{"formula": "RbTbS2", "sg": "R-3m", "xc": "r2SCAN and r2SCAN+rVV10", "static dielectric constant": 11.2}
{"formula": "Y2Co(SO4)2(TeO3)2", "sg": "No. 2", "xc": "r2SCAN+U and HSE06", "static dielectric constant": 8.6}
{"formula": "Ba2GaSbO6", "sg": "No. 225", "xc": "r2SCAN meta-GGA", "static dielectric constant": 18.6}
{"formula": "NaCa2IO6", "sg": "No. 14", "xc": "r2SCAN meta-GGA", "static dielectric constant": 10.3}
{"formula": "uranium vanadium oxide UV3O10", "sg": "No. 2", "xc": "r2SCAN+U and PBEsol+U", "static dielectric constant": 53.2}
{"formula": "Ba3P3N7", "sg": "No. 13", "xc": "r2SCAN meta-GGA", "static dielectric constant": 13.1}
{"formula": "strontium manganese chromium fluoride SrMn2CrF8", "sg": "No. 65", "xc": "r2SCAN+U and HSE06", "static dielectric constant": 8.0}
{"formula": "lithium niobium oxide Li5NbO5", "sg": "No. 15", "xc": "r2SCAN meta-GGA", "static dielectric constant": 10.3}
{"formula": "MnFe(PO4)2", "sg": "No. 31", "xc": "r2SCAN+U and HSE06", "static dielectric constant": 9.6}
{"formula": "CsCl-type strontium telluride", "xc": "r2SCAN and r2SCAN+rVV10", "static dielectric constant": 23.7}
{"formula": "manganese molybdenum nitride MnMoN2", "sg": "No. 57", "xc": "r2SCAN and PBEsol+U", "static dielectric constant": 30.2}
{"formula": "lanthanum gold oxide LaAuO", "sg": "No. 129", "xc": "r2SCAN meta-GGA", "static dielectric constant": 24.2}
{"formula": "Cd(OH)Cl", "sg": "P63mc", "xc": "r2SCAN and r2SCAN+rVV10", "static dielectric constant": 7.8}
{"formula": "potassium tetrathiovanadate", "sg": "No. 62", "xc": "r2SCAN and r2SCAN+rVV10", "static dielectric constant": 8.0}
{"formula": "Sr4O3F2", "sg": "No. 12", "xc": "r2SCAN meta-GGA", "static dielectric constant": 9.8}
{"formula": "Ca3Ga2N4", "sg": "C2/c", "xc": "r2SCAN meta-GGA", "static dielectric constant": 18.6}
{"formula": "lanthanum fluoride selenide", "sg": "No. 194", "xc": "r2SCAN meta-GGA", "static dielectric constant": 18.7}
{"formula": "Ba2Cu2ZrSe5", "sg": "C2/m", "xc": "r2SCAN and r2SCAN+rVV10", "static dielectric constant": 30.8}
{"formula": "Cs2CO3", "sg": "P21/c", "xc": "r2SCAN meta-GGA", "static dielectric constant": 8.7, "experimental value": "static permittivity = 6.53 (291 K, at 200 kHz)"}
{"formula": "barium magnesium zirconium sulfide Ba2MgZrS5", "sg": "No. 36", "xc": "r2SCAN and r2SCAN+rVV10", "static dielectric constant": 29.9}
{"formula": "vacancy-ordered double perovskite cesium hexachlorotungstate(IV)", "xc": "r2SCAN+U+rVV10 and HSE06", "static dielectric constant": 5.1}
{"formula": "ordered Cs0.25Na0.75Li3GeO4", "sg": "No. 87", "xc": "r2SCAN meta-GGA", "static dielectric constant": 10.4}
{"formula": "quadruple perovskite YMn3Al4O12", "xc": "r2SCAN+U and HSE06", "static dielectric constant": 18.8}
{"formula": "K2NiF4-type Rb2NiF4", "xc": "r2SCAN+U and HSE06", "static dielectric constant": 5.5}
{"formula": "strontium hafnium fluoride SrHf2F10", "sg": "No. 15", "xc": "r2SCAN meta-GGA", "static dielectric constant": 7.9}
{"formula": "pyroxene NaGe2VO6", "xc": "r2SCAN+U and HSE06", "static dielectric constant": 9.1}
{"formula": "NiScTeO6", "sg": "P42nm", "xc": "r2SCAN+U and HSE06", "static dielectric constant": 13.2}
{"formula": "LaScTeO6", "sg": "P-31c", "xc": "r2SCAN meta-GGA", "static dielectric constant": 15.4}
{"formula": "magnesium platinum oxide Mg2Pt3O8", "sg": "No. 166", "xc": "r2SCAN meta-GGA", "static dielectric constant": 9.4}
{"formula": "cadmium manganite", "sg": "No. 141", "xc": "r2SCAN+U and HSE06", "static dielectric constant": 11.4}
{"formula": "silver(III) oxide", "sg": "No. 43", "xc": "r2SCAN meta-GGA", "static dielectric constant": 13.0}
{"formula": "calcium scandium molybdenum oxide CaScMo2O8", "sg": "No. 82", "xc": "r2SCAN+U and HSE06", "static dielectric constant": 19.5}